Computed values

layered perovskite potassium tetrafluorozincate(001) slab, 13.0 Å film by r2SCAN+D3(BJ) -> electron affinity 0.53 eV
CaMgTi₄O₈ [Amm2, orthorhombic] by SevenNet-l3i5 (machine-learned potential) -> vt (polycrystal) 4.112 km s⁻¹, θD from elastic constants 626.5 K
CoPd2Al3 [P4/mmm], (110) surface, 6.2 Å film by DFT-PBEsol -> surface energy σ 1.74 J/m2
palladium monotelluride (PdTe), thin (112̄0)-oriented layer, about 10 Å thick, with Fe for the outermost Pd by DFT-PBEsol -> electron work function 4.62 eV
LaAuCuGa2 [P4/nmm], (110) surface, 8.7 Å film by r2SCAN+rVV10 -> computed bandgap 0.00 eV
Co3Ga2SnGe [C2/c] by HISS (remark: doubtful: it includes the strain energy of another functional's geometry) -> formation energy referenced to the Immm phases of Co₃Ga₂Ge₂ and Co₃Ga₂Sn₂ -50.93 meV per atom
Nb3TeCl7 [P-3m1] by HSE06+D3(BJ) -> computed minimum direct band gap 1.574 eV, hole eff. mass (directional harmonic avg.) 2.400 m₀
InGa₂AlSe₆(001) slab [C2/c, monoclinic], 9.8 Å film by DFT (r2SCAN) -> mean nearest-neighbour distance 2.412 Å, height difference between the highest and lowest nuclei in the film 9.475 Å, minimum distance between any two atoms 2.331 Å
YbNi₂Si₂(100) slab [I4/mmm, tetragonal], 7.8 Å film by r2SCAN+SOC -> electron work function 4.20 eV
MoVSe₂Te₂ [P3m1, trigonal], scandium substituting for vanadium, 1 in 4 by PBEsol+DMFT -> largest persistent d-electron local moment in the paramagnet 0.899 μ_B, largest equal-time local magnetic moment of any d shell 2.037 μ_B
BaYNO [Pca2₁, orthorhombic] by SevenNet-0+D3(BJ) (machine-learned potential) -> softest optical mode frequency at q = 0 (negative if unstable) 53.36 cm⁻¹
Zn₂SeTe(010) slab [Cm, monoclinic], 4.1 Å film by r2SCAN+D4 -> electron affinity 2.97 eV